We ran r2SCAN on Th₆AsSe₂S₃ [No. 12] and found that its ΔHf is -1.9 eV atom⁻¹.